Computed values

According to rev-vdW-DF2, atomic H on the stepped Mo(321) surface (adsorbate density 10.8 H nm⁻² (6/cell), lowest-energy position of the weakest-bound atom, remaining adsorbates on the surface) has a largest H-induced displacement of a host atom (all H atoms in the cell combined) of 0.13 Å and a host deformation energy E<sub>def</sub> (per cell, all H atoms combined) of 0.26 eV.